Computed values

AlN (aluminium nitride), B-on-Al substitution complexed with the N self-interstitial (B_Al–Nᵢ), charge +2, Cs symmetry, local vibrational mode: the highest of 5, shared by the defect's N and B by DFT-r2SCAN -> isotope shift of the harmonic wavenumber (¹⁰B in place of ¹¹B at the defect's B) 25.7 cm-1, isotope shift of the harmonic wavenumber (¹⁵N in place of ¹⁴N at the defect's N) -24.4 cm-1
strontium-doped Hf₀.₅Zr₀.₅O₂ in the polar Pca2_1 phase, Sr on 6.25% of cation sites with compensating V_O on 3.12% of O sites, (001) film under +2% biaxial strain, one quasirandom Hf₁₅Zr₁₅Sr₂O₆₂ supercell, lowest of the unconstrained polarization-reversal paths found, 32 f.u. reversed by HSE06 on r²SCAN+rVV10 geometries (remark: not checked against measurements; the path passes a structure below both polar states) -> switching barrier 28.9 meV per formula unit
Pca2_1 HfO₂ (011) slab in vacuum (4 cation layers), polar axis ∥ c, 1×2 cell (74 Å²), 1 O²⁻ per cell adsorbed on the (+) face and as many removed from the (−) face, signs from as-cut P by PBEsol on r²SCAN+rVV10 geometries (remark: not checked against measurements; the film left that phase as it relaxed, and what it became depends on the search; the bare film is only metastable) -> energy change from the bare film (per pair of charges put on the faces, negative if favorable) -2.725 eV
ZnO (zinc(II) oxide), Na-on-Zn substitution complexed with a Li interstitial defect (Na_Zn–Liᵢ), q = 0 by DFT-r2SCAN (remark: such values missed their lab check) -> initial-state O 1s binding-energy shift from the perfect crystal (mean over 2 atoms 1.7 Å from the defect's centre) -0.41 eV, initial-state O 1s binding-energy shift from the perfect crystal (one atom 2.8 Å from the defect's centre, the lower in value of 2 sorts there) 0.14 eV, initial-state O 1s binding-energy shift from the perfect crystal (one atom 2.8 Å from the defect's centre, the higher in value of 2 sorts there) 0.23 eV, initial-state O 1s binding-energy shift from the perfect crystal (one atom 2.9 Å from the defect's centre, the lower in value of 2 sorts there) -0.93 eV, initial-state O 1s binding-energy shift from the perfect crystal (one atom 2.9 Å from the defect's centre, the higher in value of 2 sorts there) -0.81 eV, initial-state O 1s binding-energy shift from the perfect crystal (mean over 2 atoms 3.7 Å from the defect's centre) 0.12 eV
a-In–Ga–Zn–O with cation ratio In:Ga:Zn = 1:4:1, O atom (bonded to 2 Ga and 1 Zn; 3.62 Å from the defect) at interstitial H (charge +1; as a hydroxyl; nearest metals Ga at 2.4 Å, Ga at 2.4 Å, Ga at 2.8 Å, Zn at 3.0 Å and Ga at 3.1 Å) by LAK on r²SCAN geometries (remark: such values missed their lab check; a learned potential made the glass) -> quadrupole coupling C_Q of ¹⁷O 5.60 MHz
the reaction Al(C2H5)2Cl* → Al(C2H5)Cl* + C2H5* on Al/Cu-terminated η2-CuAl(001) (axes b < c < a) by harmonic transition-state theory on r²SCAN+rVV10//rev-vdW-DF2 (remark: the same calculation in rev-vdW-DF2 missed its lab check on barriers; no saddle was found on the path) -> log10 of the forward rate constant in s⁻¹ (200 °C) 10.8, log10 of the forward rate constant in s⁻¹ (300 °C) 11.4, log10 of the forward rate constant in s⁻¹ (400 °C) 11.8, log10 of the backward rate constant in s⁻¹ (300 °C, per site at unit coverages) 10.9, log10 of the reaction probability per collision from the gas (300 °C) 0.0
interstitial O near the a-Al₂O₃/a-InGa₃Zn₂O₈ interface, d = 5.8 Å from interface 1 into the a-InGa₃Zn₂O₈, bonded to 1 O (charge +2), bonded to 1 Ga, 2 In and 1 Zn (charge -2) by DFT-HSE06 (remark: one site in one model; a metastable level; the defect moves or rebonds away from this site; its depth differs with its charge; this method missed its lab check) -> vertical level above valence band of amorphous InGa3Zn2O8 (charge -1 to -2) 2.39 eV, relaxation energy after the vertical transition (charge -1 to -2) 1.36 eV, mass-weighted displacement ΔQ between the charge states (-1/-2) 4.5 amu^½ Å
β-Si3N4(0001) with 6.0 NH2 and 6.0 NH per nm², band of the rock of CH3 bonded to N (mixed with the N-C stretch of CH2 bonded to C and N; rock of CH3 bonded to C; the higher in wavenumber of 2 such; one mode per cell) at the reacting site after the step N-Hf(NH2)(NEtMe)2* + NH3 → N-Hf(NH2)2(NEtMe)* + HNEtMe (earlier: Hf(NEtMe)4 binds at N-H and loses NEtMe as HNEtMe, then NH3 replaces the grafted group's NEtMe with NH2, releasing HNEtMe), 1.5 nm² cell by r²SCAN+rVV10 (remark: not checked against measurements; the product may have lower forms) -> infrared intensity (per cell, field normal to the surface) 8.3 km/mol
2H-tungsten(IV) selenide, Nb-on-W substitution complexed with an O-on-Se substitution (Nb_W–O_Se), 2H polytype, at the measured lattice, charge -1, Cs symmetry, atom: the defect's O, with 2 W and 1 Nb as neighbours by DFT-r2SCAN -> single-atom (Einstein) wavenumber (stiffest axis, with all other atoms held) 508 cm-1, single-atom (Einstein) wavenumber (middle axis, with all other atoms held) 483 cm-1, single-atom (Einstein) wavenumber (softest axis, with all other atoms held) 459 cm-1
gallium zinc oxide (amorphous, 5 Ga per 1 Zn), Ga atom (bonded to 4 O; 3.12 Å from the defect) at an O vacancy with one H 2.9 Å away (charge -1; as H on metal; the missing O was bonded to 3 Ga; the metals nearest to the vacant site are Ga at 1.5 Å, Ga at 1.6 Å, Ga at 2.1 Å, Ga at 3.1 Å and Ga at 3.5 Å) by DFT-r2SCAN (remark: not checked against measurements; a learned potential made the glass; metals trap two of the electrons; without the cell's charged background, about 0.2 eV higher per unit of positive charge; with the core hole its sign may differ) -> initial-state Ga 1s binding-energy shift (relative to its element's mean in the defect-free film) -0.44 eV, initial-state Ga 1s binding-energy shift (relative to the same atom without the defect) -0.10 eV
indium gallium oxide (amorphous, 3 In per 1 Ga), Ga atom (neighbours O at 1.93, 1.95, 1.96, 1.99, 2.03 and 2.16 Å; nearest metal Ga at 2.90 Å), quenched sample no. 8, free of defects by LAK ΔSCF on r²SCAN geometries (remark: not checked against measurements; a learned potential made the glass) -> core-level Ga 2p binding-energy shift (relative to its element's mean in the defect-free film) -0.13 eV
5-atom Zn cluster on the bare, p(2×2)-reconstructed Ge(100) surface with buckled dimers, lowest total energy among the structures sampled, no cluster-surface reaction by DFT-PBEsol (remark: the same calculation in r2SCAN+rVV10 missed its lab check; may include a change of the surface itself) -> energy to detach one atom as an isolated adatom 0.76 eV
gaseous GeH3(SiMe3), name: (trimethylsilyl)germane by G0W0@ωB97X-D3(BJ)//ωB97X-D3(BJ) -> binding energy of occupied level 7 (counted from the highest, with levels of like energy grouped) 15.5 eV, binding energy of occupied level 8 (counted from the highest, with levels of like energy grouped) 18.2 eV
cubic boron monoarsenide in F-43m, Be-on-B substitution complexed with a B-site vacancy (Be_B–V_B), lowest-energy configuration for each charge state by DFT-HSE06 (remark: the spin is unsure; not checked against measurements) -> lowest principal value of the elastic dipole (positive if it expands the crystal) (charge 0) -8.4 eV, middle principal value of the elastic dipole (positive if it expands the crystal) (charge 0) 2.9 eV, highest principal value of the elastic dipole (positive if it expands the crystal) (charge 0) 14.2 eV
C-on-Si substitution near the interface of a nitrided SiO₂ layer on 4H-SiC(11-20), 2.3 Å deep in the 4H-SiC at interface 1, bonded to 3 C atoms and 1 N atoms by DFT-HSE06 (remark: one site in one model; one charge is only metastable; this method missed its lab check; includes rebonding) -> vertical level above valence band of 4H-SiC (charge +1 to 0) 1.59 eV, relaxation energy after the vertical transition (charge +1 to 0) 1.88 eV, mass-weighted displacement ΔQ between the charge states (+1/0) 3.3 amu^½ Å
pair of neutral Lu and Re atoms in vacuum, lowest state found, classical two-body scattering using the repulsive portion of V(R), COM collision energy by scalar-relativistic MP2 (remark: not checked against measurements; less sure, as one determinant describes the pair poorly; far from CCSD(T), as second order isn't enough) -> momentum-transfer cross section (at 100 eV) 4.90 Å², momentum-transfer cross section (at 300 eV) 3.38 Å²